Calculated properties

BaSrZrTiO6 in F-43m, No. 216 was studied in r2SCAN, where its bulk modulus equals 175 GPa.